{"formula": "Ga2SiO5", "sg": "Pnnm", "xc": "SevenNet-0 (machine-learned potential)", "bulk modulus [GPa]": 120}
{"formula": "rutile stannic oxide", "xc": "SevenNet-l3i5 (machine-learned potential)", "formation energy [eV per atom]": -1.64, "experiment": "formation enthalpy -580.7 kJ/mol (tetragonal, 298 K)"}
{"formula": "KMg4PAs2", "sg": "P4/mmm", "xc": "DFT-PBEsol", "bulk modulus [GPa]": 29}
{"formula": "Mn4TlAl", "sg": "Cmmm", "xc": "DFT-PBEsol", "remark": "without LO-TO splitting", "highest zone-center phonon frequency [cm⁻¹]": 353}
{"formula": "Ga2Al3P2Sb3", "sg": "R3m", "case": "at 1.5 GPa", "xc": "DFT-PBEsol", "remark": "without LO-TO splitting", "highest zone-center phonon frequency [cm⁻¹]": 380}
{"formula": "Li4In3Ga", "sg": "P4/mmm", "xc": "PET-OMat-S (machine-learned potential)", "remark": "doubtful: it relaxed to a cell whose proportions differ from the given one's by over 8%", "elastic constant C44 [GPa]": 33.35, "Poisson's ratio (Hill average)": 0.253}
{"formula": "Sc3NbN4", "sg": "Cmmm", "xc": "SevenNet-0 (machine-learned potential)", "bulk modulus [GPa]": 253}
{"formula": "SnTeSe4", "sg": "C2/m", "xc": "rVV10", "formation energy [eV per atom]": -0.14}
{"formula": "BaSrSc2Se6", "sg": "Cm", "xc": "Hartree-Fock", "calculated smallest direct gap [eV]": 8.694}
{"formula": "Cs2K2H3Br", "sg": "Pmmm", "xc": "HISS+SOC", "calculated band gap [eV]": 3.93}
{"formula": "NaLi7O4", "sg": "Imm2", "xc": "DFT (r2SCAN)", "mean electron effective mass [electron masses]": 0.54}
{"formula": "CdHgZn4Se6", "sg": "P3m1", "xc": "r²SCAN-L", "calculated smallest direct gap [eV]": 0.454}
{"formula": "TiMoSe4", "sg": "P-6m2", "xc": "r²SCAN+rVV10", "formation energy [eV per atom]": -0.95}
{"formula": "LaRuRh2B", "sg": "P4/mmm", "case": "on the lattice of ScRuRh2B", "xc": "DFT (r2SCAN)", "resistivity times mean free path, ρλ (along c) [10⁻¹⁶ Ω m²]": 8.335}
{"formula": "RbCs2NbO4", "sg": "I-42m", "xc": "SevenNet-0 (machine-learned potential)", "formation energy [eV per atom]": -2.14}
{"formula": "NiAs-type niobium(II) sulfide", "case": "-1% uniaxial strain along [1-100]", "xc": "hybrid DFT (HSE06)", "lowest optical phonon at the zone centre (negative if imaginary) [cm⁻¹]": 150.3}